amorphous SiO₂ bearing 1.4 free OH groups per nm², ligand transfer O* + BBr3 → O-BBr2* + Br*, which hands Br to a top Si atom (originally bonded to 4 O), 1.45 nm² cell by transition-state theory on RPBE//r2SCAN+rVV10 (remark: not checked against measurements; one patch of a glass that a learned potential made; the site is in a strained three-membered ring; the surface is metastable, as it has a lower form; this method's largest rise lies between other states) => common logarithm of the reaction frequency per free site in s⁻¹ at 150 °C, gas supplied at 1 Torr -6.3, common logarithm of the reaction frequency per free site in s⁻¹ at 250 °C, gas supplied at 1 Torr -4.9, common logarithm of the reaction frequency per free site in s⁻¹ at 350 °C, gas supplied at 1 Torr -3.9
monoclinic zirconia, Si dopant on a Zr site paired with a Ta dopant on a Zr site (Si_Zr–Ta_Zr), charge -1, atom: O with 1 Ta at 2.05 Å and 2 Zr at 2.13 to 2.20 Å, 2.0 Å from the defect by PBEsol ΔSCF on r2SCAN geometries (remark: such values missed their lab check) => O 1s core-level shift relative to the same site in the perfect crystal -0.60 eV, O 1s core-level binding energy shift relative to the average over O sites in the perfect crystal -0.37 eV
ferroelectric orthorhombic hafnium oxide, C dopant on an O site paired with a Ta dopant on a Hf site (C_O–Ta_Hf), charge 0, spin 1/2, on the O site with 3 Hf at a mean 2.10 Å, about C1 symmetry, nucleus: O with 4 Hf at 2.13 to 2.25 Å, 2.83 Å from the atom with the most spin by HSE06 (remark: this charge is never the stable one; the electron may be partly the host's own) => Fermi contact hyperfine coupling a_iso of ¹⁷O -10.9 MHz, axial component of the ¹⁷O hyperfine tensor, (A∥ − A_iso)/2 -3.49 MHz, nuclear quadrupole coupling constant of ¹⁷O -1.29 MHz, EFG asymmetry (Vxx − Vyy)/Vzz 0.58, Voronoi atomic spin population ρ 0.025 electrons, PAW-sphere s spin population of the atom 0.001 electrons
decomposition of adsorbed BH₂OC(CF₃)(CHC(CF₃)(O)) to adsorbed hfac and BH₂ on Rh(211), hfac: hexafluoroacetylacetonate by r2SCAN+rVV10//rev-vdW-DF2 (remark: the same calculation in rev-vdW-DF2 missed its lab check; a lower, chelated state may have been missed; the slab's lower magnetic state isn't used) => forward barrier Ea,fwd, referenced to the adsorbed reactant 1.34 eV
HfF4(100), ligand transfer F* + In(CH3)3 → CH3* + InF(CH3)2, which hands CH3 to a top Hf atom (originally bonded to 6 F), 1.52 nm² cell by rev-vdW-DF2//r2SCAN+rVV10 (remark: r2SCAN+rVV10 missed its lab check on barriers) => barrier height measured from the adsorbed state 0.06 eV, transition-state energy vs. reactants at infinite separation -0.71 eV, ETS − E_products(ads) 0.09 eV
Re (rhenium) (P6₃/mmc), in shear on (0001) along [1-100], other stresses relaxed by r2SCAN (remark: in r2SCAN the structure is unstable, or nearly so, even before it's strained) => strain energy at 1.4% shear strain 1.5 meV atom⁻¹, strain energy at 3.5% shear strain 9.2 meV atom⁻¹, strain energy at 5.2% shear strain 20.1 meV atom⁻¹, strain energy at 6.1% shear strain 26.8 meV atom⁻¹, strain energy at 7% shear strain 34.4 meV atom⁻¹, strain energy at 7.9% shear strain 42.5 meV atom⁻¹
Sc₂O₃ in non-crystalline form, one triplet O2 molecule, at one cell's lowest site, centred 1.09 Å from the nearest atom of the undisturbed glass, closest contact O to Sc 2.15 Å by r2SCAN+rVV10 (remark: not checked against measurements; a learned potential made the glass; bonds of the glass change; the search can miss sites where the gas takes an electron or reacts; the gas is partly an ion, which semilocal DFT favours; some of the gas's spin passes to the glass) => solution energy (relative to the free gas, negative if bound) 1.73 eV, zero-point correction to the dissolution energy 0.05 eV
4H-silicon carbide, Ge dopant on a Si site paired with a H interstitial defect (Ge_Si–Hᵢ), on the quasi-cubic site of Si, net spin 0 μB at charge +1 and 1 μB at charge 0, in a metastable form at charge +1 by HSE06 (remark: one charge is never the lowest (negative U)) => configuration-coordinate difference ΔQ between the q = +1 and q = 0 equilibrium geometries 1.67 amu^½ Å, ΔR_max between charge states +1 and 0 1.16 Å
TiSi₂ (titanium disilicide) (Cmcm), Be dopant on a Si site (Be_Si), the lowest of the inequivalent sites, rich limits set by the pure elements or spontaneous vacancies, ignoring other compounds by optB86b-vdW on r2SCAN geometries (remark: not checked against measurements) => dissolution energy of Be from bulk Be (Ti-rich) -0.85 eV, dissolution energy of Be from bulk Be (Si-rich) -0.01 eV
surface reaction HCl(a) → Cl(a) + H(a) over Si-terminated TaSi₂(101̄2) precovered by Si at 5.9 per nm², 1.53 nm² cell by harmonic transition-state theory on optB88-vdW//rev-vdW-DF2 (remark: the same calculation in rev-vdW-DF2 missed its lab check on clean surfaces' barriers; the search may have missed a lower arrangement of the layer) => log₁₀ of the forward rate constant kf (s⁻¹) at 200 °C 10.7, log₁₀ of the forward rate constant kf (s⁻¹) at 300 °C 10.8, log₁₀ of the forward rate constant kf (s⁻¹) at 400 °C 10.9, lg(k_rev/s⁻¹) at 300 °C, site-normalised, unit coverages 2.0, log10 γ at 300 °C, γ = reaction probability per gas-surface collision -0.6
O_i in the interfacial region of Si₂N₂O on Si(001), 0.6 Å into the Si from interface 2, bonded to 2 Si at charge 0, bonded to 2 Si at charge -2 by HISS (remark: one site in one model; one charge is only metastable; the defect moves or rebonds away from this site; the same calculation in HSE06 missed its lab check) => E(0/-1) − EV, with EV of Si 4.68 eV
hydroxyl-covered (0001) face of alpha-Al₂O₃ with 15.3 bridged OH groups/nm², band of the symmetric C-H stretch of CH3 bonded to Al (2 modes per cell) at the reacting site after the step O-SiMe3* + AlMe3 → O-AlMe2* + SiMe4 (earlier: SiMe3(NMe2) binds at O-H and loses NMe2 as HNMe2), 1.4 nm² cell by PBEsol (remark: not checked against measurements; the product may have lower forms; rough, from few k-points) => IR intensity per cell summed over both in-plane directions 27 km/mol
Ru(0001) + 1/4 ML O (hcp hollows, 2×2), band of the antisymmetric N-C stretch of CH3 bonded to N (mixed with the rock of CH3 bonded to N; the higher in wavenumber of 2 such; 2 modes per cell) at the reacting site after the step Hf(NMe2)4 → Hf(NMe2)3* + NMe2*, 1.0 nm² cell by rev-vdW-DF2 (remark: not checked against measurements; the product may have lower forms) => per-cell infrared absorption intensity for light polarized normal to the surface 5.8 km/mol
bilayer of GaSe-type GaInSe2 (Se-In-Ga-Se from the bottom) on ZrSe2 in AbC BccB stacking, sites lettered from the bottom, anions in capitals, strained to a common lattice by rev-vdW-DF2 (remark: not checked against measurements; sensitive to the choice of valence shells) => energy relative to AbC AbbA stacking 17.51 meV per unit cell, interlayer spacing d (between the facing atomic planes) 3.126 Å
GaN (gallium nitride), O dopant on a N site paired with a Sc dopant on a Ga site (O_N–Sc_Ga), in its lowest form at each charge by DD-r2SCAN (remark: not checked against measurements) => P_min (q = +1, EF at VBM), lowest principal value of the elastic dipole tensor Pij (P > 0 for expansion) 2.7 eV, elastic dipole tensor, middle principal component, q = +1, EF at VBM, positive if the defect expands the lattice 8.9 eV, most positive principal value of the elastic dipole tensor for charge state +1, Fermi level pinned at the VBM (positive for an expansive defect) 10.8 eV
gaseous SbH3, name: antimony trihydride by binary-encounter-Bethe (BEB) theory on G0W0 levels//ωB97X-D3(BJ) (remark: not checked against measurements) => electron energy at the ionization cross section maximum 53 eV